Computed values

[r²SCAN] Sr2Ca2In2N [I41/amd], (110) surface, 7.3 Å film: near-Fermi-level density of states (DOS, window half-width ≈ 0.2 eV) = 0.474 states/eV per atom
[AM05] tetragonal Fe7PtNi6 [P4/mmm]: near-Fermi-level density of states (DOS, window half-width ≈ 0.4 eV) = 0.821 states/eV per atom, spin polarisation of the electronic states near the Fermi level = -40.51 %, largest on-site spin moment = 2.608 μ_B
[r²SCAN] orthorhombic Y3Co3In [Cmcm], neutral antisite Co on the In sublattice (Co(In)), 42-atom supercell, referenced to the pure elements: formation enthalpy = 0.61 eV
[MS-B86bl] HfZrCSi, (110) film, about 12 Å thick (on the ordered crystal's own axes): near-Fermi-level density of states (DOS, window half-width ≈ 0.2 eV) = 0.217 states/eV per atom
[GGA-PBEsol] monoclinic TiVS3 [P2_1/m], Se-for-S substitution (Se(S)) (4-fold site), sublattice concentration 1/18 (remark: doubtful: it relaxed to a cell whose proportions differ from the given one's by over 8%): substitutional energy = 0.59 eV
[BEEF-vdW] W3VS5Se3 [P3m1], neutral V interstitial, 36-atom cell: near-Fermi-level density of states (DOS, window half-width ≈ 0.4 eV) = 0.299 states/eV per atom, spin polarisation of the electronic states near the Fermi level = 7.03 %, net spin magnetization integrated over the cell = 1.805 μ_B, largest on-site spin moment = 1.876 μ_B
[GGA-PBEsol] GaBiTe2 [R-3m]: formation energy per atom = -0.20 eV atom⁻¹
[GGA-PBEsol] Pb3Nb2O8 [R-3m]: volume = 15.9 Å3/atom
[r²SCAN] Sn6AsTe3S2 [C2/m]: near-Fermi-level density of states (DOS, window half-width ≈ 0.4 eV) = 0.296 states/eV per atom
[GGA-PBEsol] Ge9C, (010) thin film, thickness ≈ 8 Å, Sn substituted for the outermost Ge: avg. NN distance rNN = 2.274 angstrom, z_max − z_min of the atomic positions = 7.726 angstrom, dNN between a substituted site and the rest of the film = 2.651 angstrom
[HSE] Ti2MoPd [P4/mmm], Cr substituting for Mo, 1 in 8: near-Fermi-level density of states (DOS, window half-width ≈ 0.4 eV) = 0.491 states/eV per atom
[GGA-PBEsol] tetragonal Hf2MoPt [P4/mmm], neutral O at an interstitial site (O(i)), 32-atom simulation cell: near-Fermi-level density of states (DOS, window half-width ≈ 0.4 eV) = 0.669 states/eV per atom
[SCAN+rVV10] cubic Sc6Ga2O [Fm-3m]: formation energy per atom = -1.08 eV atom⁻¹
[PET-OMAD-S (machine-learned potential)] monoclinic Sc3Zn4Al2 [C2/m], (010) surface, 8.6 Å thick film: specific surface energy = 1.52 J/m²
[r²SCAN] hexagonal TaCu2 [P6/mmm], (11-20) surface, 10.5 Å thick film: near-Fermi-level density of states (DOS, window half-width ≈ 0.2 eV) = 0.731 states/eV per atom
[HSE] hexagonal MgZr6Bi2 [P-62m], (10-10) surface, 13.5 Å thick film: theoretical band gap Eg = 0.00 eV
[r²SCAN] TaSn3S6Se2, neutral vacancy on the S sublattice (V(S)) (site 6 of 6) in a sheet, 36-atom supercell, referenced to the pure elements: formation enthalpy = 2.11 eV
[r²SCAN] WRu3Ge4 [R3], neutral Ru-on-W antisite, 32-atom cell: avg. 1NN radial relaxation around the defect (+ outward, − inward) = -0.014 angstrom, largest displacement magnitude among host-lattice atoms = 0.061 angstrom
[GGA-PBEsol] monoclinic Cu4C4N4Se3S [Cm]: enthalpy of mixing ΔH_mix from the P63mc end members CuCNS and CuCNSe = 2.640 meV per atom, directional harmonic mean hole mass ⟨1/mh*⟩⁻¹ = 0.554 m_e
[SevenNet-l3i5 (machine-learned potential)] rhombohedral Rh3Al4 [R-3m]: formation energy per atom = -0.98 eV atom⁻¹
[WC] orthorhombic cesium tribromide [Pnma], (001) surface, 14.3 Å thick film (remark: doubtful: it includes the strain energy of another functional's geometry): specific surface energy = 0.08 J/m²
[r²SCAN+D4] orthorhombic Ba4SbS2 [Cmcm], (010) surface, 14.6 Å thick film: work function = 2.20 eV
[SG4] pyrochlore calcium pyrotantalate, Ga-for-Ca substitution (Ga(Ca)), sublattice concentration 1/8 (remark: doubtful: it includes the strain energy of another functional's geometry): substitutional energy = 4.51 eV
[GGA-PBEsol] rhombohedral GaAl3P3Bi [R3m]: volume = 22.8 Å3/atom
[r²SCAN] tetragonal TiNi5Cu2 [I4/mmm]: formation energy per atom = -0.19 eV atom⁻¹
[HSE] cubic V3Te [Pm-3n], Se-for-Te substitution (Se(Te)), sublattice concentration 1/8: near-Fermi-level density of states (DOS, window half-width ≈ 0.4 eV) = 0.460 states/eV per atom
[r²SCAN] RbNaCdO2, (001) thin film, ~7 Å thick, indexed on the ordered crystal's axes, outermost Rb replaced by Cs: E_vac − E_VBM = 3.51 eV
[PBEsol+DMFT] tetragonal RhCoNiAl [I-4m2]: maximum dynamically screened moment of a d shell in the paramagnetic state = 0.989 μ_B, maximum equal-time d-shell moment = 1.633 μ_B
[HSE] rhombohedral RuCuZn2 [R-3m] (remark: doubtful): near-Fermi-level density of states (DOS, window half-width ≈ 0.2 eV) = 0.303 states/eV per atom
[HSE] tetragonal RhCo [P4/mmm], (110) surface, 9.2 Å thick film (remark: doubtful: the run may have ended in a false, metastable or unconverged electronic or spin state): net spin moment = 1.68 μB per atom
[WC] orthorhombic Ba2MnTe3 [Pnma] (remark: not the ground state): theoretical max. energy gap near EF = 1.014 eV, theoretical occupied-unoccupied gap = 1.014 eV
[r²SCAN] orthorhombic CaAuBi [Cmc2_1], neutral vacancy on the Au sublattice (V(Au)), 24-atom supercell, referenced to the pure elements: formation enthalpy = 0.36 eV